Simulation summary

Compound & System & Theory & Remark & Result \\
\hline
adsorbate-free monoclinic HfO$_2$($\bar{1}$11) & one impact of a neutral 35 eV Ar atom, incident along the normal, aimed at a point 0.1 Å from the highest atom, which is O, on a line that passes 0.10 Å from O at the top and 1.82 Å from Hf 0.9 Å below the top, slab at 0 K, depths below the host's highest atom, negative above it & r2SCAN molecular dynamics & one trajectory, not a mean & projectile depth in the 1 fs snapshot -3.32 Å; projectile depth in the 6 fs snapshot -2.67 Å; projectile depth in the 11 fs snapshot -2.02 Å; projectile depth in the 16.5 fs snapshot -1.38 Å; projectile depth in the 20.5 fs snapshot -1.01 Å; projectile depth in the 26.1 fs snapshot -0.71 Å \\
Si(100)-(2×1):Cl with one Cl per dimer Si atom & one impact of a neutral 5 eV H atom, incident along the normal, on a line that passes 1.91 Å from Si 1.2 Å below the top and 0.14 Å from Si 2.5 Å below the top, slab at 0 K, depths below the host's highest atom, negative above it & r2SCAN molecular dynamics & one trajectory, not a mean & projectile depth in the 12.4 fs snapshot 0.33 Å; projectile depth in the 14.3 fs snapshot 0.96 Å; projectile depth in the 16.7 fs snapshot 1.46 Å; projectile depth in the 20.1 fs snapshot 0.70 Å; projectile depth in the 26.5 fs snapshot -1.10 Å; projectile depth in the 33.4 fs snapshot -2.92 Å \\